First-principles data

Formula	Space group	Case	Method	Electron affinity (EA) [eV]
triclinic CsVSSe2(010) surface	#2	13.1 Å thick	DFT (r2SCAN)	2.8